Calculated properties

HSE run on ZnTlAlS₃Te [P1] finished: calculated density = 4.830 g cm⁻³, average nearest-neighbor distance ⟨dNN⟩ = 2.377 Å, lattice parameter along the a axis = 5.501 Å, lattice parameter b = 5.565 Å, unit-cell parameter c = 6.833 Å, average bond length from S to its 3 closest atoms = 2.406 Å